Task: estimate the ωB97X-D3(BJ) result for the gas-phase oxidative addition Rh(CH2CHCH2)(CO)2 + HCl → RhH(CH2CHCH2)Cl(CO)2 (remark: the path may end in a higher isomer of the product).
Answer: Cl-H distance (broken bond, in the product) 3.99 Å, Cl-H Mayer bond order (broken bond, in the product) 0.06, Rh-Cl distance (new bond in the product) 2.44 Å, Rh-Cl Mayer bond order (new bond in the product) 0.81, Rh-H distance (new bond in the product) 1.55 Å and Rh-H Mayer bond order (new bond in the product) 0.83

Q: What does TASK on r²SCAN geometries give for Si3Ge (space group P-4m2) in which In replaces 2.08% of the Si atoms (7.5×10²⁰ cm⁻³) (ordered alloy, periodic array of neutral dopants, site beside 2 Si and 2 Ge, at the undoped r2SCAN lattice, site symmetry mm2, no spin-orbit coupling) (remark: not checked against measurements; another form is close in energy, and other methods may prefer it)?
A: The shift on doping of the lowest level into which the valence band edge splits is 0.142 eV, the spectral weight of the lowest level into which the valence band edge splits is 46 %, the shift on doping of the second-lowest level into which the valence band edge splits is 0.190 eV and the spectral weight of the second-lowest level into which the valence band edge splits is 44 %.

Q: What does harmonic transition-state theory on optB88-vdW//rev-vdW-DF2 give for cyclo[CH(SiH2)CHCHCHCH](ads) → Cp(ads) + SiH2(ads) on the mixed Ru/Si-terminated (110) surface of CsCl-structured RuSi (remark: the same calculation in rev-vdW-DF2 missed its lab check on barriers)?
A: The log10 of the forward rate constant in s⁻¹ (200 °C) is 6.2, the log10 of the forward rate constant in s⁻¹ (300 °C) is 7.7, the log10 of the forward rate constant in s⁻¹ (400 °C) is 8.7 and the log10 of the backward rate constant in s⁻¹ (300 °C, per site at unit coverages) is 11.2.

Q: What does HSE06-D3//r²SCAN+rVV10 give for α-quartz SiO2(0001) (9.7 geminal silanols per nm²) with adsorbed SiCl4 (coverage 0.70 per nm², intact) (remark: the same calculation in r2SCAN+rVV10 missed its lab check)?
A: The adsorption energy (negative if bound) is -0.41 eV.

Task: estimate the transition-state theory on r²SCAN+rVV10 result for the reaction MoOCl4 → MoOCl3* + Cl* at a full inhibitor layer of acetic acid (bound by AcOH → C2H3O* + O* + ½ H2; 3.9 per nm²), less one molecule per cell, on bare Mo(110) (1.54 nm² cell, gas at 10 Pa) (remark: not checked against measurements; from a constrained structure, not a true saddle; with estimated vibrations).
Answer: log10 of the prefactor of the reaction from the adsorbed state in s⁻¹ (400 °C) 13.2 and log10 of the rate constant of the reaction from the adsorbed state in s⁻¹ (400 °C) 12.3

Q: What does r²SCAN give for an In atom (neighbours O at 2.03, 2.13, 2.15, 2.15 and 2.17 Å; nearest metal Ga at 2.93 Å; 2.33 Å from the defect) at an O vacancy (charge +1; the missing O was bonded to 3 In and 1 Ga; nearest metals In at 2.1 Å, In at 2.2 Å, In at 2.3 Å, Ga at 2.3 Å and Ga at 3.3 Å) in amorphous form of InGaZnO4 (remark: not checked against measurements; a learned potential made the glass; it may ionize in a larger cell; this method's Ga and In couplings were 30 to 70% too small in two measured radicals; the isotropic part lacks core polarization; this form is never the stable one in HSE06)?
A: The isotropic ¹¹⁵In hyperfine coupling is 255 MHz, the principal ¹¹⁵In hyperfine value (smallest in size) is 247 MHz, the principal ¹¹⁵In hyperfine value (middle in size) is 248 MHz and the principal ¹¹⁵In hyperfine value (largest in size) is 268 MHz.

Q: What does r²SCAN + defect scattering theory give for Cl in an interstitial position in Al-Mo compound Al5Mo [R-3c, no. 167] (remark: not checked against measurements; may not be converged with the cell's size)?
A: The residual resistivity in the dilute limit (averaged over directions) is 30.1 μΩ cm per at.%, the residual resistivity in the dilute limit (along a) is 35.3 μΩ cm per at.% and the residual resistivity in the dilute limit (along c) is 19.7 μΩ cm per at.%.

Task: estimate the LAK on r²SCAN geometries result for an O atom (neighbours Ga at 1.83 Å (which has 3 O), Ga at 1.86 Å (4 O), Zn at 2.05 Å (4 O); 2.79 Å from the defect) at an O vacancy (charge +1; the missing O was bonded to 1 Ga and 3 Zn; nearest metals Ga at 1.8 Å, Zn at 2.1 Å, Zn at 2.2 Å, Zn at 2.2 Å and In at 2.9 Å) in amorphous indium gallium zinc oxide with an atomic ratio of In:Ga:Zn = 1:1:2 (remark: a learned potential made the glass; it may ionize in a larger cell; this form is never the stable one in HSE06).
Answer: net s spin on the atom (in its PAW sphere) 0.006 electrons and net p spin on the atom (in its PAW sphere) 0.056 electrons

Q: What does rev-vdW-DF2 give for an ordered monolayer of the phosphonic acid C8H19O3P (R-PO(OH)2 → RPO3H* + ½ H2, R = octyl) on pristine Ir(111) (3.93 molecules per nm², 1 per cell) (remark: not checked against measurements; a thicker slab probably binds a little more strongly)?
A: The reaction energy per molecule (from the uncoated surface and the gas, negative if favourable) is -1.91 eV and the reaction energy per area (from the uncoated surface and the gas, negative if favourable) is -7.5 eV/nm².

Q: What does PBEsol ΔSCF on r²SCAN+rVV10 geometries give for a C atom (bonded to 3 H and Ga; one of 2 alike) of intact adsorbed GaMe3 on bare AlN(10-10) (coverage 1.08 per nm²) (remark: not checked against measurements; partly dissociated, with a bond stretched by over 18%; at best metastable, as a reacted form is lower)?
A: The core-level C 1s binding-energy shift (relative to C bonded to 3 H and Ga in gaseous GaMe3) is -1.18 eV.

Task: estimate the a mean-field microkinetic model on rev-vdW-DF2 (worse than guessing on published processes) result for thermal Ru ALD on Ru(0001) (Ru(acac)3 + SiH(CH3)3) (doses: 10 Pa for 2 s then 100 Pa for 10 s, with 5 s purges, acac: acetylacetonate) (remark: this model missed its lab check; the model has no sink for the precursor's carbon, so any that stays limits growth; no growth of Ru, with solid C favoured; that may be false, as this functional puts deposition too far uphill; not yet steady).
Answer: net Ru growth per cycle (100 °C) 0.00 atoms/nm²

Q: What does r²SCAN give for an O atom (bonded to 4 Zn; 3.52 Å from the defect) at interstitial H (charge -1; as a hydroxyl; nearest metals Zn at 2.4 Å, Zn at 2.4 Å, In at 2.5 Å, In at 2.6 Å and Zn at 3.4 Å) in a-In-Zn-O (cation ratio In:Zn = 1:3) (remark: not checked against measurements; a learned potential made the glass; it may ionize in a larger cell; metals trap two of the electrons, and in HSE06 such forms are almost never as stable as charge +1; without the cell's charged background, about 0.2 eV higher per unit of positive charge; with the core hole its sign may differ)?
A: The initial-state O 1s binding-energy shift (relative to its element's mean in the defect-free film) is -0.19 eV and the initial-state O 1s binding-energy shift (relative to the same atom without the defect) is 0.10 eV.